## Sc2Te5O13 (#2)
r²SCAN+D4 results
calculated band gap: 3.3 eV